Compound; System; Theory; Remark; O(surface)-N(adsorbate) bond distance [Å]
clean anatase TiO2(101) surface; "surface O atom (bonded to N of the adsorbate; 2.0 Å above the adsorbate-free surface's top heavy atom) beside reacted NF3 (split into NO (with O from the slab, with no bond to the surface) and 3 × F (on Ti)), areal coverage of 0.86 per square nanometer"; r2SCAN+rVV10; other products may be lower; 1.08
bixbyite In2O3 exposing an adsorbate-free (111) plane; "surface O atom (bonded to N of the adsorbate; 1.7 Å above the adsorbate-free surface's top heavy atom) beside reacted NF3 (split into NO (with O from the slab, on O) and 3 × F (on In)), areal coverage of 0.56 per square nanometer"; r2SCAN+rVV10; other products may be lower; 1.17